DFT results

beta-Si3N4 (P63/m), Os on Si's site, charge -1, spin 1/2, about Cs symmetry, nucleus: Os with 5 N at 1.89 to 2.46 Å, part of the defect and with the most spin / PBEsol on HSE06 geometries (remark: transition-metal guests' couplings missed their lab check; much of the isotropic part may be the PAW potential's error; the PAW potential made test molecules' isotropic parts too large; the orbital term is left out, and may be large; the isotropic part lacks core polarization) / isotropic ¹⁸⁹Os hyperfine coupling a: -59.5 MHz
monoclinic Ga$_{2}$O$_{3}$, substitutional Os impurity at the Ga site (OsGa), charge +2, spin 3/2, on the Ga site with 6 O at a mean 2.00 Å, about Cs symmetry, nucleus: Os with 6 O at 1.92 to 2.00 Å, part of the defect and with the most spin / HSE06 (remark: transition-metal guests' couplings missed their lab check; much of the isotropic part may be the PAW potential's error; the PAW potential made test molecules' isotropic parts too large; the orbital term is left out, and may be large; the isotropic part lacks core polarization; in a test radical the isotropic part was over 25% off the all-electron value) / isotropic ¹⁸⁹Os hyperfine coupling a: -315 MHz
C (Fd-3m), Os on C's site, charge -1, spin 1/2, about C3v symmetry, nucleus: Os with 12 C at 1.82 to 2.59 Å, part of the defect and with the most spin / DD-PBE0 on HSE06 geometries (remark: transition-metal guests' couplings missed their lab check; much of the isotropic part may be the PAW potential's error; the PAW potential made test molecules' isotropic parts too large; the orbital term is left out, and may be large; the isotropic part lacks core polarization) / isotropic ¹⁸⁹Os hyperfine coupling a: 5.95 MHz
w-AlN, substitutional Os impurity at the Al site (OsAl), charge +3, spin 1, about C3v symmetry, nucleus: Os with 4 N at 1.86 to 1.90 Å, part of the defect and with the most spin / PBEsol on HSE06 geometries (remark: transition-metal guests' couplings missed their lab check; much of the isotropic part may be the PAW potential's error; the PAW potential made test molecules' isotropic parts too large; the orbital term is left out, and may be large; the isotropic part lacks core polarization) / isotropic ¹⁸⁹Os hyperfine coupling a: -159 MHz
monoclinic HfO$_{2}$ (P2$_{1}$/c), substitutional Os impurity at the Hf site (OsHf), charge +2, spin 1, about C1 symmetry, nucleus: Os with 7 O at 1.88 to 2.09 Å, part of the defect and with the most spin / PBEsol on HSE06 geometries (remark: transition-metal guests' couplings missed their lab check; much of the isotropic part may be the PAW potential's error; the PAW potential made test molecules' isotropic parts too large; the orbital term is left out, and may be large; the isotropic part lacks core polarization) / isotropic ¹⁸⁹Os hyperfine coupling a: -190 MHz
MgO (Fm-3m), Os on Mg's site, charge +2, spin 1, about D4h symmetry, nucleus: Os with 6 O at 1.98 to 2.05 Å, part of the defect and with the most spin / PBEsol on HSE06 geometries (remark: transition-metal guests' couplings missed their lab check; much of the isotropic part may be the PAW potential's error; the PAW potential made test molecules' isotropic parts too large; the orbital term is left out, and may be large; the isotropic part lacks core polarization) / isotropic ¹⁸⁹Os hyperfine coupling a: -214 MHz